First-principles data

PBEsol predicts that Ti5Mn3Ge4 [C2/m] has a mean distance from Mn to its 9 nearest neighbours of 2.567 Å and a mean distance from Ti to its 9 nearest neighbours of 2.724 Å.